Computed values

* interstitial H defect in the near-interface region of an amorphous Al2O3/bixbyite In2O3(001) stack, 0.4 Å from interface 2 in a-Al2O3, bonded to 1 O for q = +1 and to 1 In for q = -1: HSE06 (remark: one site in one model; one charge is only metastable; this method missed its lab check) transition level above valence band of bixbyite In2O3 (+1/-1) 4.20 eV, transition level below conduction band of bixbyite In2O3 (+1/-1) -1.60 eV, transition level above valence band of amorphous Al2O3 (+1/-1) 3.75 eV, transition level below conduction band of amorphous Al2O3 (+1/-1) 1.68 eV